DFT results

transition-state theory on optB88-vdW//r2SCAN+rVV10 predicts that the reaction O-H* + Hf(OiPr)4 → O-Hf(OiPr)3* + iPrOH (Hf(OiPr)4 = tetraisopropoxohafnium) at a full inhibitor layer of aniline (bound by aniline + OH* → C6H6N* + H2O; 4.2 per nm²) on a-HfO₂ with a surface OH coverage of 6.7 per nm² (in-plane cell area 1.19 nm², pressure of the gas 10 Pa) (remark: not checked against measurements; a surface atom is drawn up, over an unknown barrier; an unconfirmed saddle; crowded by its periodic images; one patch of a glass that a learned potential made; with estimated vibrations) has a log10 of the net rate per site in s⁻¹ at 150 °C, for this reaction in the absence of competing ones of -7.1, a log10 of the net rate per site in s⁻¹ at 250 °C, for this reaction in the absence of competing ones of -6.7 and a log10 of the net rate per site in s⁻¹ at 350 °C, for this reaction in the absence of competing ones of -6.4.